[GGA-PBEsol] CaZn2Al2 intermetallic (I4/mmm), V_Ca^{0}, 25 atoms per supercell, pure elements as reference: E_f = 3.3 eV